First-principles data

CH2CO/Rh(211) adsorption system; rev-vdW-DF2; zero-point energy change on adsorption 0.06 eV; net Bader charge on the adsorbate -0.60 e; work function change on adsorption (one adsorbate per 1.07 nm²) -0.11 eV; highest harmonic wavenumber of the adsorbate 2994 cm-1
SiO adsorbed on Co/Si-terminated CoSi(100); rev-vdW-DF2; zero-point energy change on adsorption 0.05 eV; net Bader charge on the adsorbate -0.54 e; work function change on adsorption (one adsorbate per 1.17 nm²) 0.14 eV; highest harmonic wavenumber of the adsorbate 738 cm-1
Al(CH3)2Cp adsorbed on Al/Ir-terminated IrAl(110); rev-vdW-DF2; zero-point energy change on adsorption 0.04 eV; net Bader charge on the adsorbate 0.03 e; work function change on adsorption (one adsorbate per 1.02 nm²) -0.96 eV; highest harmonic wavenumber of the adsorbate 3067 cm-1
cyclo[CH2CH2CH2CH2CH2CH2] adsorbate on C54-structured TiSi2(111) with Si termination; rev-vdW-DF2; zero-point energy change on adsorption 0 eV; net Bader charge on the adsorbate -0.06 e; work function change on adsorption (one adsorbate per 1.36 nm²) -0.13 eV; highest harmonic wavenumber of the adsorbate 2955 cm-1
CH3OH adsorbed on Ru/Si-terminated CsCl-type RuSi(110); rev-vdW-DF2; zero-point energy change on adsorption 0.05 eV; net Bader charge on the adsorbate 0.03 e; work function change on adsorption (one adsorbate per 0.97 nm²) -0.79 eV; highest harmonic wavenumber of the adsorbate 3545 cm-1
Mo(N(CH3)2)4 adsorbed on Si-terminated hexagonal MoSi2(10-11); rev-vdW-DF2; zero-point energy change on adsorption 0.21 eV; net Bader charge on the adsorbate -0.71 e; work function change on adsorption (one adsorbate per 1.78 nm²) -1.39 eV; highest harmonic wavenumber of the adsorbate 3056 cm-1
NO on the Si-terminated (10-12) surface of TaSi2; rev-vdW-DF2 (remark: the surface itself rearranges); zero-point energy change on adsorption 0.05 eV; net Bader charge on the adsorbate -1.74 e; work function change on adsorption (one adsorbate per 1.53 nm²) 0.05 eV; highest harmonic wavenumber of the adsorbate 893 cm-1
SiHF3 adsorbed on Si-terminated t-WSi2(112); rev-vdW-DF2; zero-point energy change on adsorption 0.01 eV; net Bader charge on the adsorbate -0.05 e; work function change on adsorption (one adsorbate per 1.24 nm²) 0.26 eV; highest harmonic wavenumber of the adsorbate 2271 cm-1
SiH3Br adsorbed on Mo(111); rev-vdW-DF2; zero-point energy change on adsorption -0.07 eV; net Bader charge on the adsorbate -0.80 e; work function change on adsorption (one adsorbate per 1.2 nm²) 0.28 eV; highest harmonic wavenumber of the adsorbate 2111 cm-1
adsorbed RhCl(CO)2 on Al/Rh-terminated RhAl(110); rev-vdW-DF2 (remark: some starts fell apart, so it may be short-lived); zero-point energy change on adsorption -0.01 eV; net Bader charge on the adsorbate -1.27 e; work function change on adsorption (one adsorbate per 1.01 nm²) 0.39 eV; highest harmonic wavenumber of the adsorbate 1814 cm-1
AlBrCl2 adsorbed on the Al-terminated (110) surface of γ-TiAl; rev-vdW-DF2; zero-point energy change on adsorption 0.01 eV; net Bader charge on the adsorbate -1.24 e; work function change on adsorption (one adsorbate per 1.37 nm²) 0.64 eV; highest harmonic wavenumber of the adsorbate 354 cm-1
AlH2Cp adsorbed on Al/Sc-terminated Al3Sc(111); rev-vdW-DF2 (remark: some starts fell apart, so it may be short-lived); zero-point energy change on adsorption 0 eV; work function change on adsorption (one adsorbate per 1.16 nm²) -0.31 eV; highest harmonic wavenumber of the adsorbate 3129 cm-1
CHCCHCHCCH/Ru(10-11) adsorption system; rev-vdW-DF2; zero-point energy change on adsorption 0.02 eV; net Bader charge on the adsorbate -1.24 e; work function change on adsorption (one adsorbate per 0.93 nm²) -0.85 eV; highest harmonic wavenumber of the adsorbate 3043 cm-1
Ni(Me-amd)2 adsorbed on Ni-terminated δ-Ni2Si(100) (axes b < a < c), Me-amd: N,N'-dimethylacetamidinate; rev-vdW-DF2; zero-point energy change on adsorption 0.08 eV; net Bader charge on the adsorbate -0.57 e; work function change on adsorption (one adsorbate per 1.57 nm²) -1.47 eV; highest harmonic wavenumber of the adsorbate 3075 cm-1
adsorbed CH3CHO on Co/Si-terminated CoSi2(110); rev-vdW-DF2; zero-point energy change on adsorption 0.08 eV; net Bader charge on the adsorbate -1.36 e; work function change on adsorption (one adsorbate per 1.21 nm²) -0.16 eV; highest harmonic wavenumber of the adsorbate 3006 cm-1
adsorbed HCHO on Ni/Si-terminated NiSi(111); rev-vdW-DF2; zero-point energy change on adsorption 0.11 eV; net Bader charge on the adsorbate -1.35 e; work function change on adsorption (one adsorbate per 1.16 nm²) -0.12 eV; highest harmonic wavenumber of the adsorbate 2976 cm-1